Calculated properties

hybrid DFT (HSE06) run on BaSiH4 (Pnma, no. 62) finished: calculated band gap E_g = 2.37 eV